| formula | space group | functional | principal component of the electric field gradient at the titanium site [×10²¹ V/m²] | EFG asymmetry (Ti) | absolute value of eQV_zz/h at the titanium nucleus [MHz] | highest pure quadrupole resonance frequency of titanium [MHz] | principal component of the electric field gradient at the palladium site [×10²¹ V/m²] | EFG asymmetry (Pd) |
|---|---|---|---|---|---|---|---|---|
| orthorhombic Pd2Ti | Immm | r2SCAN | -1.81 | 0.04 | 10.8 | 2.32 | -9.08 | 0.54 |